Simulation summary

formula  space group  functional  remark  magnetization M [Bohr magnetons per atom]
Ti5Si3O  P6_3/mcm  r2SCAN  -  0.0
K23Bi8CuCl48  P1  HSEsol  -  0.0
TaNb2C2  R-3m  r2SCAN  -  0.0
ZrTaBC  Cmcm  r2SCAN  -  0.0
Y3Ni2RhSb3  Pnma  r2SCAN  -  0.0
YNi2  P6/mmm  LDA  -  0.0
RbKLi2O2  C2/m  r2SCAN+rVV10  -  0.0
NbVO5  P4/n  SCAN  -  0.0
Ba3GeO  R-3  r2SCAN  the magnetic order is undecided  0.0
ScHf2NbC3N  Pmma  r2SCAN  -  0.0
K2Ti3Sb2Te2  P-3m1  r2SCAN+rVV10  the magnetic order is undecided  0.1
ScAu2Al  Fm-3m  revTPSS  -  0.0
Na2Li2Sr2CaSi2N6  Cm  r2SCAN  -  0.0
Tl4WO5  P4/n  r2SCAN  -  0.0
ScIr3B  Pm-3m  r2SCAN  -  0.0
Ti2CrC3  P6_3/mmc  r2SCAN  -  0.0
C3Bi2Se2  P-3m1  r2SCAN  -  0.0
Ti6NbV7S26  P-3  r2SCAN  the magnetic order is undecided  0.0
SnO  P4/ncc  HSE06+D3  -  0.0
Nb11Pd  P4/mmm  r2SCAN  -  0.0
Ti3VGa4  Pmma  r2SCAN  -  0.0
Nb12BeAl4SiC6  P-6  r2SCAN  -  0.0
Ni18TlAl12Te2  P4/mmm  r2SCAN  -  0.0
As4S3  P21/m  r2SCAN+rVV10  -  0.0